{"formula": "LaRh2In", "sg": "P6_3/mmc, hexagonal", "xc": "r2SCAN meta-GGA", "λ_dip (reflectance) [nm]": 690, "reflectance at the dip [%]": 55}